Formula	Symmetry	Theory	Volume [Å³/atom]
Ba2CuSbTe	P63/mmc	r²SCAN	34.7